Computed values

Compound & Space group & System & Method & Remark & Surface formation energy [J m⁻²] \\
\hline
strontium zinc oxide (SrZn₃O₄) & Cm & (111̄) facet & DFT-r2SCAN & may be polar & 0.91 \\
intermetallic Y₃Cu₂Ga₉(001) surface & Immm & - & DFT-r2SCAN & - & 1.15 \\